Computed values

Formula; Case; Method; Remark; Harmonic wavenumber [cm-1]
α-cristobalite SiO2(101) with 4.9 single silanols per nm²; "band of the bend of CH bonded to two C and Ru (the 2nd highest in wavenumber of 6 such; one mode per cell) at the reacting site before the step O-Ru(C5H5)(CO)2* + H2O → O-Ru(OH)(CO)2* + CpH (earlier: RuCpEt(CO)2 binds at O-H and loses Et as C2H6), 1.6 nm² cell"; DFT (PBEsol); such values missed their lab check in r2SCAN+rVV10; 1225